r2SCAN+rVV10 predicts that Ti<sub>5</sub>Si<sub>3</sub>(10-10) (P6<sub>3</sub>/mcm)/HfO<sub>2</sub>(100) (P4<sub>2</sub>/nmc), lattice match 2 (remark: this method failed a lab check: work of separation) has an interfacial work of separation of 2.73 J m-2.
r²SCAN gives Sc<sub>4</sub>Ta<sub>2</sub>W<sub>2</sub>Co<sub>11</sub> in R-3m a largest atomic magnetic moment of 1.60 μB, a magnetisation μ<sub>0M</sub> of 0.00 T, a Fermi-level spin polarization magnitude of 0.00 % and a magnetic energy difference ΔE = E<sub>other</sub> − E<sub>FM</sub> (lowest-energy other order) of -9 meV per magnetic atom.
r2SCAN+rVV10 with HSE06 band edges gives YOF(01-12) (R-3m) grown on PbTiO<sub>3</sub>(100) (P4mm) a VBM of YOF relative to PbTiO<sub>3</sub> of -1.53 eV and a CBM of YOF relative to PbTiO<sub>3</sub> of 2.27 eV.
a dielectric-dependent hybrid + SOC predicts that Sr<sub>0.5</sub>Ca<sub>0.5</sub>SnO<sub>3</sub>/Ba<sub>0.5</sub>Pb<sub>0.5</sub>ZrO<sub>3</sub>, pseudomorphic on Sr<sub>0.5</sub>Pb<sub>0.5</sub>Hf<sub>0.5</sub>Sn<sub>0.5</sub>O<sub>3</sub>(001) has a VBM of Sr<sub>0.5</sub>Ca<sub>0.5</sub>SnO<sub>3</sub> relative to Ba<sub>0.5</sub>Pb<sub>0.5</sub>ZrO<sub>3</sub> of -1.31 eV, a computed band gap of Sr<sub>0.5</sub>Ca<sub>0.5</sub>SnO<sub>3</sub> of 4.30 eV and a computed band gap of Ba<sub>0.5</sub>Pb<sub>0.5</sub>ZrO<sub>3</sub> of 4.17 eV.
r2SCAN+rVV10 with HSE06 band edges gives TiO<sub>2</sub>(101) (P4<sub>2</sub>/mnm) grown on BaSiO<sub>3</sub>(001) (P2<sub>1</sub>2<sub>1</sub>2<sub>1</sub>) a VBM of TiO<sub>2</sub> relative to BaSiO<sub>3</sub> of 1.59 eV and a CBM of TiO<sub>2</sub> relative to BaSiO<sub>3</sub> of -1.49 eV.
r2SCAN+rVV10 gives TiC(100) (Fm-3m)/Ti(10-10) (P6<sub>3</sub>/mmc) an interfacial work of separation of 3.95 J m-2, a d<sub>min</sub> (film–substrate) of 2.09 Å and a ΔΦ (TiC relative to Ti) of 0.564 eV.
r²SCAN gives PbHg4Zn4Sn3O16 in P2 (remark: with spin-orbit coupling) an energy above the convex hull of competing phases of 41 meV/atom.
r2SCAN+rVV10 with HSE06 band edges predicts that Si(100) (Fd-3m) grown on Bi<sub>2</sub>Se<sub>3</sub>O<sub>10</sub>(100) (C2/c) has a VBM of Si relative to Bi<sub>2</sub>Se<sub>3</sub>O<sub>10</sub> of 3.02 eV and a CBM of Si relative to Bi<sub>2</sub>Se<sub>3</sub>O<sub>10</sub> of -0.555 eV.
r2SCAN+rVV10 predicts that ZrC(100)/ML BiOCl has an energy per unit area to separate the interface into unrelaxed slabs of 0.394 J m-2, an interface distance d of 3.01 Å, a work function Φ of the contact of 4.16 eV and a sheet-induced vacuum level shift of 0.187 eV.
HSE predicts that calcium tetrafluoroborate in I4<sub>1</sub>/acd has a computed E<sub>g</sub>^dir of 10.48 eV.
HSE06 + SOC predicts that GaN/AlN, pseudomorphic on Al<sub>0.1875</sub>Ga<sub>0.8125</sub>N(0001) (remark: this method failed a lab check: barrier for holes) has a VBM of GaN relative to AlN of 0.567 eV. Measurements on the interface of AlN with GaN find a valence band offset of 0.6 eV (in size, listed as GaN/AlN, c-sapphire substrate).
r2SCAN+rVV10 with HSE06 band edges predicts that a MoO<sub>2</sub>(101) (P4<sub>2</sub>/mnm)/MgI<sub>2</sub>(0001) (P-3m1) stack (remark: this method failed a lab check: a barrier's change between two metals on one substrate) has a Schottky barrier height for electrons of 0.561 eV and a Schottky barrier height for holes of 3.58 eV.